Simulation summary

Formula & Symmetry & Case & Theory & Frequency of the lowest Γ-point optical mode (negative values denote imaginary frequencies) [cm^-1] \\
\hline
TiWSi4 & F222 & - & PET-OMat-S (machine-learned potential) & 170.5 \\
Y4IrCuZn2 & R-3m, #166 & - & PET-MAD-S 1.6 (machine-learned potential) & 68.34 \\
SnGe2SiO8 & P2, #3 & - & SevenNet-l3i5 (machine-learned potential) & 153.3 \\
WS2 & - & sheet, +1.6% biaxial strain in its plane & PET-OMat-S (machine-learned potential) & 283.0 \\